Calculated properties

[transition-state theory on rev-vdW-DF2//r2SCAN+rVV10] methylated amorphous SiO2 with 2.8 Si-CH3/nm² and 1.4 OH/nm² (model of SiOCH), reaction FC6H4NH2 → C6H5FN* + H* (by N-H scission, opening one of the surface's Si-O bonds), 1.45 nm² supercell, gas pressure 10 Pa (remark: this method missed its lab check on sticking probabilities; one patch of a glass that a learned potential made; the slab may have a lower form): Arrhenius activation energy of the reaction from the adsorbed state at 250 °C = 1.44 eV, log10 of the first-order rate constant for reaction of the adsorbed species, in s⁻¹, at 250 °C = -1.6, base-10 logarithm of the reverse rate coefficient in s⁻¹ at 250 °C = 4.0, log10 of the gross forward rate per site in s⁻¹ at 250 °C, not corrected for the reverse reaction = -7.3
[transition-state theory on HSE06-D3(BJ)//r2SCAN+rVV10] a-Si3N4 with 4.3 NH2/nm² and 4.3 NH/nm², reaction N-H* + HfCpCl3 → N-Hf(C5H5)Cl2* + HCl (HfCpCl3 = trichloro(cyclopentadienyl)hafnium) at a full inhibitor layer of acetylacetone (enol) (bound by Hacac + NH2* → C5H7O2* + NH3; 3.4 per nm²), less one molecule per cell,, 1.16 nm² supercell, gas pressure 10 Pa (remark: not checked against measurements; from a constrained structure, not a true saddle; its edge-sharing tetrahedra may be unusually reactive; one patch of a glass that a learned potential made; the slab has a lower form; with estimated vibrations): Arrhenius activation energy of the reaction from the adsorbed state at 250 °C = 2.17 eV, log10 of the first-order rate constant for reaction of the adsorbed species, in s⁻¹, at 250 °C = -7.8, log10 of the reactive sticking probability at 250 °C = -19.3